* (100) germanium substrate, originally bare with buckled dimers in a p(2×2) pattern, that has taken up 3.1 × 10¹⁴ HF/cm², recoil ejection of F from the surface, outermost F atom with 1 F-Ge bond to the surface, recoil along the outward surface normal, 1.28 nm² cell, 0 K: DFT-r2SCAN F–Ge bond length to the surface before the recoil 1.78 angstrom, Bader partial charge on the recoil fluorine atom before it is kicked -0.68 e